Calculated properties

ZrNb2C2 [Immm], (100) slab, 8.1 Å film / HSE06 hybrid DFT (remark: doubtful: it includes the strain energy of another functional's geometry) / γ_surf: 3.40 J m⁻²
Al2AsSb [R-3m], (010) slab, 5.7 Å film / PET-OMat-S (machine-learned potential) / γ_surf: 0.64 J m⁻²
PdNi2Ge2 [Pm], (010) surface, 12.9 Å film / PET-OMat-S (machine-learned potential) / γ_surf: 1.27 J m⁻²
Cu2ZnO3 [Pmmn], (100) slab, 5.9 Å film / HSE06 hybrid DFT (remark: doubtful: it includes the strain energy of another functional's geometry) / γ_surf: 0.85 J m⁻²
BaInP [P4/nmm], (100) slab, 11.3 Å film / HSEsol+SOC (remark: doubtful: it includes the strain energy of another functional's geometry) / γ_surf: 0.62 J m⁻²
Ti4AuZnC2 [P-6m2], (11-20) surface, 4.5 Å film / HSE06 hybrid DFT (remark: doubtful: it includes the strain energy of another functional's geometry) / γ_surf: 2.28 J m⁻²
Ba2AuCu [R3m], (11-20) slab, 4.5 Å film / DFT-LDA / γ_surf: 0.86 J m⁻²
Pd8AuZn2 [C2/m], (001) surface, 11.8 Å film / r2SCAN meta-GGA / γ_surf: 1.72 J m⁻²
MoRuNi [P21/m], (010) slab, 4.2 Å film / HSE06 hybrid DFT (remark: doubtful: it includes the strain energy of another functional's geometry) / γ_surf: 2.57 J m⁻²
Pt2AuAg8 [C2/m], (100) slab, 14.0 Å film / r2SCAN meta-GGA / γ_surf: 1.57 J m⁻²
MgHf2Ni2 [P4/mbm], (100) slab, 7.2 Å film / HSE06 hybrid DFT (remark: doubtful: it includes the strain energy of another functional's geometry) / γ_surf: 1.99 J m⁻²
La4CoBi2 [I4/mmm], (100) surface, 7.4 Å film / r2SCAN meta-GGA / γ_surf: 0.77 J m⁻²
LaInAl [P-6m2], (11-20) slab, 4.8 Å film / DFT (PBEsol) / γ_surf: 1.16 J m⁻²
CdNiF4 [Cmmm], (100) slab, 10.4 Å film / LDA+U / γ_surf: 0.90 J m⁻²
W2Ga2Al7 [C2/m], (010) slab, 8.1 Å film / PET-OMat-S (machine-learned potential) / γ_surf: 1.19 J m⁻²
Au3Ag2In3 [P63/mcm], (10-11) surface, 11.0 Å film / WC (remark: doubtful: it includes the strain energy of another functional's geometry) / γ_surf: 0.93 J m⁻²